DFT results

rutile titanium dioxide, Ru_Ti, charge -1, spin 1/2, about D2h symmetry, nucleus: Ru with 6 O at 2.00 to 2.05 Å, part of the defect and with the most spin
functional: PBEsol on HSE06 geometries
remark: transition-metal guests' couplings missed their lab check; the orbital term is left out, and may be large
A_iso(¹⁰¹Ru): 45.6 MHz
¹⁰¹Ru anisotropic hyperfine constant b (A∥ = a + 2b): 28.9 MHz